crystal, space group, case, functional, result
Ca3Cl3SSe2Tl3, "Cm, no. 8", -, DFT (LDA), hole mass (harmonic mean over directions) 0.560 m_e; energy of mixing from CaTlSeCl and CaTlSCl in the R3m structure -0.322 meV/atom
Ba3Sr3As2PBr3, Cm, +3.6% biaxial strain in the (010) plane, DFT-PBEsol, calculated band gap 1.18 eV